DFT results

formula & space group & system & functional & remark & result \\
\hline
barium zirconium palladium antimonide BaZrPd2Sb2 & P-3m1, trigonal & (11-20) surface, 6.8 Å thick & r2SCAN meta-GGA & - & work function 3.60 eV \\
intermetallic Sr3Ag8In3 & C2/m, monoclinic & neutral Sr monovacancy (V_Sr) (17-fold site), 28-site supercell & HSE06 hybrid DFT & - & density of electronic states g(E) within roughly 0.4 eV on either side of the Fermi level 0.374 states/eV per atom \\
Hf2Zr2SSe7 & P3m1, trigonal & As at the Se position (As_Se) (site 2 of 7), substituted fraction x = 1/28 & PET-OMAD-S+D3(BJ) (machine-learned potential) & - & substitution energy 1.91 eV \\
intermetallic HfCuGaAl & Pmmm, orthorhombic & In at the Ga position (In_Ga), substituted fraction x = 1/8 & rev-vdW-DF2 & - & density of electronic states g(E) within roughly 0.4 eV on either side of the Fermi level 0.359 states/eV per atom \\
Y3Cu & P4/mmm & (110) surface, 4.9 Å film & DFT-LDA & - & density of electronic states g(E) within roughly 0.2 eV on either side of the Fermi level 1.615 states/eV per atom \\
Sc2GeN & P63/mmc, hexagonal & - & PET-OMat-S (machine-learned potential) & - & atomic volume 15.6 Å³ per atom \\
aluminum niobate & P2/c, monoclinic & neutral Nb on the Al site (Nb_Al), 48-atom supercell, elemental reference states & r2SCAN meta-GGA & - & defect formation energy 2.82 eV \\
intermetallic CaLa2Ru (100) & C2/m, monoclinic & 6.3 Å thick & rev-vdW-DF2 & - & density of electronic states g(E) within roughly 0.2 eV on either side of the Fermi level 0.764 states/eV per atom \\
Cd7HgSe7Te & Cm, monoclinic & neutral interstitial H (H_i), 32-site supercell & r2SCAN meta-GGA & - & max. displacement of host atoms 1.340 angstrom \\
SrLaAgSTe2 & Cmcm & Sb substituting for Te, 1 in 12 & r2SCAN meta-GGA & doubtful & total magnetic moment per cell 1 μ_B; largest atomic spin magnetic moment 0.272 μ_B \\
Na3BrI2 & I4/mmm & - & r2SCAN-L & - & hole conductivity effective mass (directional harmonic mean) 1.020 m_0 \\
Hf3GeO8 & P2/m & Y substituting for Hf (site 1 of 2), 1 in 6 & MVS & - & total magnetic moment per cell 1.003 μ_B; largest atomic spin magnetic moment 0.699 μ_B \\
cesium potassium chromium telluride Cs2KCr3Te6 & C2/m, monoclinic & - & PBEsol+DMFT & - & largest lasting magnetic moment of any d shell in the paramagnetic regime 3.478 μ_B; maximum short-time (τ = 0) d-shell moment 3.665 μ_B \\
CsKNa2SeTe & P4mm, tetragonal & - & r2SCAN meta-GGA & - & c44 7.06 GPa; νH 0.286; polycrystalline longitudinal sound velocity 2.991 km/s; transverse elastic wave velocity in the polycrystal 1.636 km/s; Debye temperature from elastic constants 166.5 K \\
lanthanum cobalt germanide La3Co2Ge4 & C2/m, monoclinic & (010) surface, 4.2 Å thick & BEEF-vdW & - & work function 3.16 eV \\
rubidium metavanadate (010) & Pbcm, orthorhombic & 5.7 Å thick & BLYP & doubtful: it includes the strain energy of another functional's geometry & surface energy per unit area 0.15 J/m² \\